compound  symmetry  theory  electron effective mass [m_e]
SrPbO3  C2/m  vdW-DF  0.31